First-principles data

Task: estimate the PET-OMat-S (machine-learned potential) result for MgLaCo2Sb2 in P-3m1.
Answer: Voigt–Reuss–Hill shear modulus 46.68 GPa, Hill Young's modulus E_H 117.4 GPa, elastic constant C11 159.8 GPa, elastic constant C12 48.94 GPa, elastic constant C13 51.01 GPa and elastic constant C33 112.5 GPa

Q: What does PET-OMat-S (machine-learned potential) give for NbFe2Ni5 in I4/mmm (on the lattice of CrFe2Ni5)?
A: The Voigt–Reuss–Hill shear modulus is 91.40 GPa, the Hill Young's modulus E_H is 240.3 GPa, the elastic constant C11 is 364.6 GPa, the elastic constant C12 is 105.7 GPa, the elastic constant C13 is 175.8 GPa and the elastic constant C33 is 300.9 GPa.

Q: What does PBEsol0 give for C16H11IO in P1?
A: The calculated E_g (direct) is 3.689 eV.

Task: estimate the r²SCAN+rVV10 result for Y3PdNiCuSi3 in P-6 (+1.2% biaxial strain in the (0001) plane).
Answer: near-Fermi-level density of states (DOS, window half-width ≈ 0.2 eV) 0.286 states/eV per atom, strain energy 2.368 meV atom⁻¹ and average in-plane normal stress (+ tensile, − compressive) 1.859 GPa

Q: What does r2SCAN give for Cd2Zn3Ga3 in R32 (+3% biaxial strain in the (0001) plane, other dimensions held) (remark: doubtful)?
A: The near-Fermi-level density of states (DOS, window half-width ≈ 0.2 eV) is 0.337 states/eV per atom.

Q: What does PBEsol give for V2Au in C2/m?
A: The volume is 14.3 A^3/atom.

Task: estimate the HSE06 result for SrPtO3 in P6322.
Answer: ρ 7.148 g cm⁻³, average nearest-neighbor distance 2.122 angstrom, lattice parameter a 5.667 angstrom, lattice parameter c 5.524 angstrom and Sr-site bond length averaged over the 6 nearest neighbours 2.537 angstrom

Task: estimate the LDA result for C16H8N2 in P-1 (remark: doubtful).
Answer: hole conductivity effective mass (directional harmonic mean) 3.447 m_e

Task: estimate the HSE06+D3(BJ) result for SiH2F2 in C2/c.
Answer: calculated E_g (direct) 8.075 eV

Q: What does HSE06 give for cubic Sr2WCdO6 (remark: doubtful: it includes the strain energy of another functional's geometry)?
A: The ΔH_f is -2.35 eV/atom.

Q: What does r2SCAN give for Ru9Pt in P-6m2 (+5.4% shear strain between [1-100] and [11-20])?
A: The average nearest-neighbor distance is 2.616 angstrom, the shortest Pt–neighbor distance in the first coordination shell is 2.652 angstrom and the d_max from Pt to its first coordination shell is 2.787 angstrom.

Q: What does vdW-DF2 give for IrSi2 in Fm-3m?
A: The volume is 16.9 A^3/atom.

Q: What does PET-OMat-S (machine-learned potential) give for MnIrZn4 in C2/m?
A: The ΔH_f is -0.13 eV/atom.

Task: estimate the r2SCAN result for Sc4N in Cmce.
Answer: near-Fermi-level density of states (DOS, window half-width ≈ 0.2 eV) 1.715 states/eV per atom

Task: estimate the r2SCAN result for V6Ga2C in I4/mmm (+1.5% biaxial strain in the (100) plane).
Answer: volume 12.8 A^3/atom

Q: What does SCAN give for Pd3Sn4 in R-3m?
A: The near-Fermi-level density of states (DOS, window half-width ≈ 0.2 eV) is 0.332 states/eV per atom.

Q: What does r²SCAN+rVV10 give for HfZrSiO6 in P3m1 (on the lattice of HfZrTiO6)?
A: The hole conductivity effective mass (directional harmonic mean) is 1.341 m_e.

Task: estimate the HSE03 result for KVN2 in Fd-3m.
Answer: calculated band gap 1.11 eV

Q: What does PBE0 give for ordered Cd0.6Zn0.4Se0.6Te0.4 in Cm (-2.25% uniaxial strain along [100])?
A: The calculated E_g (direct) is 1.993 eV.

Task: estimate the r2SCAN result for Cu2HfTe3 in C2/m (-1.2% uniaxial strain along [100]).
Answer: strain energy 0.941 meV atom⁻¹ and σ_uniaxial (tensile > 0) -0.963 GPa

Q: What does LDA give for Mg3SeTe2 in I-4m2?
A: The calculated band gap is 2.00 eV.

Q: What does PBEsol+SOC give for Mg6MnO8 in Fm-3m (-1% uniaxial strain along [001])?
A: The largest local spin magnetic moment μ_spin is 2.743 μB and the max. abs. orbital moment on a single atom is 0.017 μB.

Task: estimate the SevenNet-0 (machine-learned potential) result for ScHfNi4Si2 in Amm2.
Answer: bulk modulus K 151 GPa

Q: What does PBEsol give for Au3NbS3Se in R3m?
A: The calculated band gap is 0.45 eV.